Calculated properties

Q: What does PBEsol with a finer k-mesh on r²SCAN+rVV10 geometries give for the Pt(111)/wz-Al0.67Sc0.33N(0001)/Pt(111) heterostructure under short-circuit conditions (8 cation planes thick, ordered alloy with zigzag chains of the rarer cation, fcc Pt strained to fit the film, abrupt single-domain model, with Hf in place of all the outermost cations at its top interface, at the top electrode) (remark: the same calculation in r2SCAN+rVV10 missed its lab check; includes any change in the interface's bonding)?
A: The Φn(P away from electrode) − Φn(P toward electrode) is 1.35 eV.

Task: estimate the r2SCAN meta-GGA result for titanium grain-boundary diffusion along the CSL Σ5 (310)[001] symmetric tilt boundary in face-centred cubic aluminum (remark: this method missed its lab check).
Answer: migration barrier of the Ti_Al–V_Al complex in the [001] direction 1.23 eV, migration activation energy Em of interstitial(cy) Ti parallel to [001] 1.09 eV and migration activation energy Em of interstitial(cy) Ti parallel to [1-30] 1.43 eV

Q: What does r2SCAN meta-GGA give for Co at the Ga position (Co_Ga) in β-gallium oxide [C2/m, no. 12] (Ga site in a shell of 6 O, mean radius 2.00 Å, charge states 0 and -1 with net moments of 0 μB and 1 μB respectively, the -1 state being metastable) (remark: the spin is unsure; a lower electronic state was found; a real capture probably passes through an excited state; the host also self-traps holes; from an extrapolated curve; such barriers missed their lab check, and real ones can be far lower)?
A: The Marcus-theory energy barrier to hole capture, initial charge -1 is 0.67 eV.

Q: What does B2GP-PLYP-D3(BJ)//ωB97X-D3(BJ) give for the gas-phase ion-pair formation e⁻ + Se(OiPr)2 → Se(OiPr)⁻ + OiPr⁺ (rearranged) + e⁻ (remark: not checked against measurements)?
A: The minimum energy thermochemically required for the reaction at 0 K is 6.32 eV.

Q: What does transition-state theory on r²SCAN+rVV10 give for an isolated Co adatom on 2 ML of pseudomorphic W on Mo(110) (remark: not checked against measurements; functionals disagree on its spin; the added element's arrangement is assumed)?
A: The hopping rate per path in the easiest direction at 25 °C is 1200 s⁻¹, the hopping rate per path in the easiest direction at 100 °C is 90000 s⁻¹, the hopping rate per path in the easiest direction at 250 °C is 1.3e+07 s⁻¹ and the hopping rate per path in the easiest direction at 400 °C is 1.9e+08 s⁻¹.

Q: What does r²SCAN-D4//ωB97X-D3(BJ) give for the gas-phase protolysis WBr5 + CH3CH(CH3)OH → W(CH3CH(CH3)O)Br4 + HBr (remark: the same calculation in ωB97M-V missed its lab check on activation energies; strong spin-orbit coupling is left out)?
A: The enthalpic barrier at 298 K from infinitely separated reactants along the doublet reaction path is -23.6 kJ mol⁻¹.

Q: What does r²SCAN+rVV10 give for adsorbed Si2H6 on bare Cu(100) (undissociated, 0.99 molecules/nm²) (remark: this method missed its lab check; at best metastable, as a reacted form is lower in r2SCAN+rVV10)?
A: The E_ads (negative for stable adsorption) is -1.24 eV.

Task: estimate the LAK on r²SCAN geometries result for a Zn atom (bonded to 5 O; 3.62 Å from the defect) at interstitial H (charge -1; as a hydroxyl; nearest metals Ga at 2.4 Å, Ga at 2.5 Å, In at 2.6 Å, In at 2.7 Å and Zn at 3.2 Å) in amorphous In-Ga-Zn oxide (In:Ga:Zn = 3:1:2) (remark: such values missed their lab check; a learned potential made the glass; it may ionize in a larger cell; metals trap two of the electrons, and in HSE06 such forms are almost never as stable as charge +1).
Answer: ⁶⁷Zn C_Q 8.9 MHz

Task: estimate the harmonic transition-state theory on rev-vdW-DF2 result for the surface step Al(C2H5)2* + CuI* → Al(C2H5)2I* + Cu* on the Al/Cu-terminated (001) surface of η2-CuAl, indexed with b < c < a (remark: this method missed its lab check on barriers).
Answer: log10 of the forward reaction rate per site in s⁻¹ at unit coverages and 200 °C 4.6, log10 of the forward reaction rate per site in s⁻¹ at unit coverages and 300 °C 6.0, log10 of the forward reaction rate per site in s⁻¹ at unit coverages and 400 °C 7.0 and log10(k_rev/s⁻¹) at 300 °C, per site at unit coverages 8.3

Q: What does DD-RSH-CAM give for the Zn interstitial (Zn_i) in luzonite Ga3AlAs4 [P-43m, no. 215] (ordered alloy) (remark: a further charge may be stable; a lower state may be missing; this method missed its lab check)?
A: The maximum stable charge state, q_max is 2 e.

Task: estimate the LAK with a full core hole on r²SCAN geometries result for an O atom (neighbours Zn at 1.90 Å (which has 5 O), In at 2.13 Å (5 O), In at 2.14 Å (6 O)) in amorphous indium gallium zinc oxide with an atomic ratio of In:Ga:Zn = 10:1:1 (quenched sample no. 5, free of defects, convolved with a 1 eV broadening function, energies calibrated on the observed peak of ZnO) (remark: such values missed their lab check; a learned potential made the glass).
Answer: X-ray absorption onset E_onset at the O K edge (0.25 Mb criterion) 530.75 eV, O K-edge XAS centroid (528–548 eV) 538.29 eV, position of the 1st of 5 absorption peaks at the O K edge 532.9 eV, O K-edge XAS peak position (peak 2 of 5) 536.1 eV, O K-edge absorption peak energy (3rd of 5 peaks) 538.4 eV and energy of the 4th of 5 peaks in the oxygen K-edge X-ray absorption spectrum 544.3 eV

Task: estimate the result of a mean-field microkinetic model on optB88-vdW//rev-vdW-DF2 (worse than guessing on published processes) for thermal ALD of ZrSi2 on Si-terminated ZrSi2(021) (axes c < a < b) from ZrCpCl3, then Si2H6 (doses: 10 Pa for 2 s then 100 Pa for 10 s, with 5 s purges) (remark: this model missed its lab check; the model has no sink for the precursor's carbon, so any that stays limits growth; no growth of ZrSi2, with solid SiC favoured; that may be false, as this functional puts deposition too far uphill).
Answer: net growth per cycle of silicon at a deposition temperature of 100 °C 0.00 atoms/nm², net growth per cycle of zirconium at a deposition temperature of 100 °C 0.00 atoms/nm², net growth per cycle of silicon at a deposition temperature of 200 °C 0.00 atoms/nm², net growth per cycle of zirconium at a deposition temperature of 200 °C 0.00 atoms/nm², net growth per cycle of silicon at a deposition temperature of 300 °C 0.0098 atoms/nm² and net growth per cycle of zirconium at a deposition temperature of 300 °C 0.00 atoms/nm²

Task: estimate the r²SCAN on HSE06 geometries result for Mn on Ge's site in rutile GeO2 [P42/mnm] (charge 0, spin 3/2, about D2h symmetry, nucleus: Mn with 6 O at 1.88 to 1.91 Å, part of the defect and with the most spin) (remark: not checked against measurements).
Answer: e²Qq/h (⁵⁵Mn) -13.6 MHz

Task: estimate the rev-vdW-DF2 result for H–H bond cleavage (H2* → 2 H*) on Ir(211) at a Cp precoverage of 2.2 per nm² (slab area 1.82 × 10⁻¹⁴ cm² per cell) (remark: this method missed its lab check on clean surfaces' barriers; it may split as it lands; the saddle is mainly another motion than the bond's breaking).
Answer: ETS − EIS, with the adsorbed reactant as initial state 0.11 eV

Q: What does transition-state theory with Eckart tunneling on PW6B95-D3(BJ)//ωB97X-D3(BJ) give for the gas-phase ligand exchange Rh(Me-amd)(CO)2 + SiH3N(CH3)2 → Rh(N(CH3)2)(CO)2 + SiH3N(C(CH3)(NCH3))(CH3) (Me-amd: N,N'-dimethylacetamidinate) (remark: not checked against measurements; in ωB97M-V at 300 °C it's limited by the products' separation, so only an upper bound)?
A: The common logarithm of the high-pressure limiting rate coefficient in cm³ molecule⁻¹ s⁻¹ at 100 °C is -24.2, the common logarithm of the high-pressure limiting rate coefficient in cm³ molecule⁻¹ s⁻¹ at 200 °C is -21.1, the common logarithm of the high-pressure limiting rate coefficient in cm³ molecule⁻¹ s⁻¹ at 300 °C is -19.3 and the common logarithm of the high-pressure limiting rate coefficient in cm³ molecule⁻¹ s⁻¹ at 400 °C is -18.7.

Q: What does ωB97M-V//ωB97X-D3(BJ) give for gaseous Nb(CF3)Cl3 (name: trichloro(trifluoromethyl)niobium) (remark: not checked against measurements)?
A: The adiabatic ionisation potential (AIP) for forming the rearranged cation is 8.22 eV.